Simulation summary

Task: estimate the DFT-HSE06 result for GeF<sub>2</sub> (germanium difluoride) (Pnma).
Answer: computed band gap 5.20 eV